compound & symmetry & system & theory & typical Ta–Ta nearest-neighbor distance [Å] & typical shortest Ta–Ir distance for each Ta atom [Å] & typical Ir–Ir nearest-neighbor distance [Å] \\
\hline
cubic Ir & Fm-3m & tantalum atoms randomly occupying iridium lattice sites, concentration of 12.0 per 100 host sites & DFT (PBEsol) & 2.92 & 2.66 & 2.69 \\